* Ti2Cu3Si (P63/mmc): GGA-PBEsol net magnetic moment μ 0.39 μB/atom